Computed values

formula, symmetry, method, bulk modulus [GPa]
GaInLi2SSe3, P1, PET-OMat-S (machine-learned potential), 35